{"compound": "MnFe3Co2", "space_group": "Pm", "method": "v2-sregTM", "theoretical band gap [eV]": 0.00}
{"compound": "LaFAt₂", "space_group": "R3m, #160", "method": "HSE06+D3", "theoretical band gap [eV]": 3.13}
{"compound": "Ga₂AlB₂As₅", "space_group": "R3m, #160", "system": "R3m ordered phase, 30% dissimilar pairs", "method": "hybrid DFT (HSE06)", "theoretical band gap [eV]": 0.96}
{"compound": "diphosphorus pentoxide", "space_group": "C2/c, #15", "method": "DFT (r2SCAN)", "theoretical band gap [eV]": 5.94, "measured": "P2O5 (amorphous): optical gap = 8.6 eV (UV absorption edge)"}
{"compound": "aluminum nitride", "space_group": "F4̄3m, #216", "system": "+4.5% [110]/[001] shear strain", "method": "DD-RSH-CAM", "theoretical band gap [eV]": 5.25, "measured": "unstrained AlN (zinc blende, F-43m): band gap = 5.34 eV (indirect)"}
{"compound": "GdYIn₂Al₄", "space_group": "P4/mmm, #123", "method": "HSE12s", "theoretical band gap [eV]": 0.00}
{"compound": "calcium orthostannate", "space_group": "Pbam, #55", "system": "(010) in-plane biaxial strain of +1.5%", "method": "hybrid DFT (HSE06)", "theoretical band gap [eV]": 4.33, "measured": "unstrained Ca2SnO4 (Pbam): band gap = 5.05 eV"}
{"compound": "niobium disulphide", "space_group": "P6₃/mmc, #194", "system": "[112̄0] axis strained uniaxially by -2%", "method": "OFR2", "theoretical band gap [eV]": 0.00, "measured": "unstrained NbS2 (phase not stated): band gap = 0 eV (a metal, no gap)"}